Simulation summary

1. 2H-ScCuO2, sheared by +3% between the [11-20] and [1-100] axes: rigid-ion Morse (force field) energy relative to the unstrained cell 0.654 meV/atom, shear stress 1.941 GPa
2. CaMgNiGa2 [P4/mmm, No. 123], P = 1.5 GPa: LAK density of states within about 0.2 eV of the Fermi level 0.442 states/eV per atom
3. Fe2Co3Pd4 [C2/m, No. 12]: GGA-PBEsol lattice constant a 8.222 Å, lattice constant b 3.738 Å, lattice constant c 7.790 Å, density 10.39 g/cm³, mean distance to the nearest neighbour 2.540 Å, β of the conventional cell 107.5 °
4. WMoSSe2Te [P3m1, No. 156], +2% biaxial (0001) strain at constant perpendicular cell length: PET-MAD-S 1.6+D3(BJ) (machine-learned potential) energy relative to the unstrained cell 10.42 meV/atom, mean in-plane stress, positive in tension 3.848 GPa